Calculated properties

| Compound | Symmetry | Method | Result |
|---|---|---|---|
| V18PtSi18As17 | P4mm, tetragonal | r2SCAN | formation energy per atom -0.44 eV atom⁻¹ |
| Sc2Zr7N10 (10-1) surface | C2/m, monoclinic | r2SCAN | surface energy σ 1.40 J/m2 |